We ran DFT (r2SCAN) on Y2AuGe2 (space group P4/mbm) and found that its ρλ along the worst axis is 20.1 ×10⁻¹⁶ Ω m².
We ran DFT (r2SCAN) on orthorhombic Ti$_{3}$Mo$_{2}$Ga intermetallic (space group Cmmm, #65) and found that its ρλ along the worst axis is 16.5 ×10⁻¹⁶ Ω m².
When ScTi2 (space group P-62m) is calculated with DFT (r2SCAN), the ρλ along the worst axis is 33.3 ×10⁻¹⁶ Ω m² and the current spin polarisation P is 33 %.
We ran DFT (r2SCAN) on orthorhombic Sr$_{2}$Pd$_{4}$Bi$_{3}$ intermetallic (space group Cmce, #64) and found that its ρλ along the worst axis is 30.8 ×10⁻¹⁶ Ω m².
When orthorhombic magnesium ruthenium silicide MgRuSi$_{2}$ (space group Cmcm, #63) is calculated with DFT (r2SCAN), the ρλ along the worst axis is 62.1 ×10⁻¹⁶ Ω m².
When orthorhombic La$_{3}$Pd$_{2}$Sn$_{3}$ intermetallic (space group Cmcm, #63) is calculated with DFT (r2SCAN), the ρλ along the worst axis is 68.3 ×10⁻¹⁶ Ω m².
When orthorhombic SrCa$_{2}$Al$_{4}$ intermetallic (space group Immm, #71) is calculated with DFT (r2SCAN), the ρλ along the worst axis is 40.0 ×10⁻¹⁶ Ω m².
We ran r²SCAN+rVV10 on orthorhombic AsTe$_{3}$Y$_{4}$ (space group Cmmm, #65) and found that its ρλ along the worst axis is 31.5 ×10⁻¹⁶ Ω m².
When orthorhombic YSc$_{5}$Mg$_{6}$ intermetallic (space group Immm, #71) is calculated with DFT (r2SCAN), the ρλ along the worst axis is 13.5 ×10⁻¹⁶ Ω m².
We ran DFT (r2SCAN) on orthorhombic Ba$_{2}$ZnAl$_{2}$ intermetallic (space group Immm, #71) and found that its ρλ along the worst axis is 165 ×10⁻¹⁶ Ω m² and its current spin polarisation P is 9 %.
When orthorhombic barium nickel antimonide BaNi$_{5}$Sb$_{3}$ (space group Cmcm, #63) is calculated with DFT (r2SCAN), the ρλ along the worst axis is 38.3 ×10⁻¹⁶ Ω m².
We ran DFT (r2SCAN) on hexagonal scandium nickel germanide ScNi$_{6}$Ge$_{6}$ (space group P6/mmm, #191) and found that its ρλ along the worst axis is 36.4 ×10⁻¹⁶ Ω m².
We ran DFT (r2SCAN) on tetragonal hafnium vanadium germanide Hf$_{2}$VGe$_{2}$ (space group P4/mbm, #127) and found that its ρλ along the worst axis is 39.5 ×10⁻¹⁶ Ω m².
When hexagonal molybdenum cobalt phosphide MoCoP (space group P$\bar{6}$2m, #189) is calculated with DFT (r2SCAN), the ρλ along the worst axis is 26.4 ×10⁻¹⁶ Ω m² and the current spin polarisation P is 1 %.
When tetragonal TaNiRhCu intermetallic (space group I$\bar{4}$m2, #119) is calculated with DFT (r2SCAN), the ρλ along the worst axis is 15.0 ×10⁻¹⁶ Ω m².
We ran DFT (r2SCAN) on NiIr5Ga6 (space group P2/m) and found that its ρλ along the worst axis is 22.4 ×10⁻¹⁶ Ω m².